| compound | space group | system | expt. | method | result |
|---|---|---|---|---|---|
| LiSrSb | Pnma | - | - | r2SCAN with spin-orbit coupling | signed inversion gap at the r2SCAN level (positive if normal, negative if inverted) 1.43 eV |
| Cd4ZnSe5 | Cmc2_1 | - | - | HSE06+D3 | Heyd–Scuseria–Ernzerhof (HSE06) bulk modulus B 59 GPa; HSE06 shear modulus G 17 GPa; elastic modulus E at the HSE06 level 47 GPa; average speed of sound 1.947 km s⁻¹; minimum shear modulus 14.4 GPa |
| LaPtSi2(150) surface | Cmcm | - | - | r²SCAN | work function Φ 3.8 eV |
| KGe3As3 | Pnma | - | - | r2SCANh | theoretical lowest direct bandgap 1.78 eV; calculated density 4.25 g cm⁻³; energy relative to competing phases 21 meV atom⁻¹ |
| Ca2Cu2O5 | Pna2_1 | - | - | r2SCAN+U+rVV10 | total magnetic moment per atom 0.0 μB per atom |
| SrLaO2(O2) | Cm | - | - | HSE06 | theoretical bandgap 1.8 eV |
| LaCu2ZnGa | P4/nmm | no spin | - | r²SCAN | average volume per atom 18 Å³ per atom |
| ZrTiZnN(001) surface | Cmcm | - | - | r²SCAN | specific surface energy 1.9 J/m2 |
| KInSe2 | I-42d | - | - | HSE06 | enthalpy of formation -1.0 eV/atom |
| Al2Si2O7 | C2/c | - | Al2Si2O7 (metakaolinite): formation enthalpy = -792.7 kcal/mol (298 K) | PBE0 | enthalpy of formation -3.0 eV/atom |
| iron(III) antimonate (FeSbO4) | I4_1md | - | - | r2SCAN, at 300 K with vibrations | vibrationally corrected r²SCAN volume at 300 K 11.14 Å³ per atom |
| orthorhombic lithium magnesium nitride(011) surface | - | - | - | r²SCAN | specific surface energy 0.9 J/m2 |